First-principles data

Within r2SCAN, an O atom (neighbours Zn at 1.97 Å (which has 5 O), Zn at 2.00 Å (4 O), Zn at 2.05 Å (4 O), In at 2.07 Å (5 O); 2.44 Å from the defect) at interstitial H (charge -1; as H on metal; nearest metals Zn at 1.6 Å, Zn at 1.8 Å, In at 2.7 Å, In at 2.7 Å and Zn at 3.2 Å) in amorphous InGaZnO4 (remark: such values missed their lab check; a learned potential made the glass; usually not the lowest form at this charge; includes a lasting rearrangement of the glass) is found to have a ¹⁷O quadrupolar coupling constant C_Q of -2.57 MHz and an electric field gradient asymmetry parameter of 0.60.
An O atom (bonded to 1 In and 3 Zn; 3.01 Å from the defect) at interstitial H (charge -1; as H on metal; nearest metals Ga at 1.6 Å, Ga at 2.5 Å, Zn at 2.8 Å, Zn at 2.9 Å and Zn at 3.4 Å) in amorphous InGaZnO_x (In/Ga/Zn molar ratio 1/3/2) was studied in r2SCAN (remark: such values missed their lab check; a learned potential made the glass; usually not the lowest form at this charge; includes a lasting rearrangement of the glass), where its ¹⁷O quadrupolar coupling constant C_Q equals -2.95 MHz and its electric field gradient asymmetry parameter equals 0.59.